DFT results

ωB97M-V//ωB97X-D3(BJ) run on gas-phase reaction TiBr4 + HCl → TiBr3Cl + HBr finished: Eckart tunnelling correction κ for the highest-energy TS at 100 °C = 1.2, Eckart tunnelling correction κ for the highest-energy TS at 200 °C = 1.1, Eckart tunnelling correction κ for the highest-energy TS at 300 °C = 1.1, Eckart tunnelling correction κ for the highest-energy TS at 400 °C = 1
PBEsol + Boltzmann transport with a constant mean free path run on tetragonal Ga4Ti2Zr in I4/mmm, r2SCAN-relaxed structure (remark: the same calculation in r2SCAN missed its lab check; so anisotropic that a polycrystal's value can lie far from the mean) finished: apparent carrier concentration from the magnitude of the mean Hall coefficient at 295 K = 2.45 ×10²² cm⁻³, carrier Hall mobility normalised to a mean free path of 1 nm at 295 K = 1.93 cm²/Vs